Simulation summary

| crystal | case | theory | remark | result |
|---|---|---|---|---|
| the reaction AlCl3* → AlCl2* + Cl* on Al-terminated RuAl(100) precovered with 14.9 Al per nm² | 1.07 nm² cell | rev-vdW-DF2 | the layer is metastable | Al-Cl distance in the transition state (breaking bond) 3.35 Å; magnitude of the transition state's imaginary frequency (rigid slab) 54 cm-1; zero-point correction to the forward barrier -0.01 eV |
| reaction Al(hfac)Cl* → Al(hfac)* + Cl* on Al/Cu-terminated θ-CuAl2(101) | hfac: hexafluoroacetylacetonate | rev-vdW-DF2 | - | Al-Cl distance in the transition state (breaking bond) 3.40 Å; magnitude of the transition state's imaginary frequency (rigid slab) 54 cm-1; net Bader charge on the adsorbate in the transition state -1.38 e; zero-point correction to the forward barrier -0.02 eV |
| reaction Al(CH3)2Cl* → Al(CH3)2* + Cl* on Al/Sc-terminated Al3Sc(111) precovered with 2.5 (MeCp) per nm² | in-plane cell area 2.03 nm² | rev-vdW-DF2 | the surface itself rearranges; the layer rearranges into a higher form than its reference, and a lower one may exist; may include a further rebuilding of the surface | Al-Cl distance in the transition state (breaking bond) 2.55 Å; magnitude of the transition state's imaginary frequency (rigid slab) 47 cm-1; net Bader charge on the adsorbate in the transition state -0.81 e; zero-point correction to the forward barrier -0.02 eV |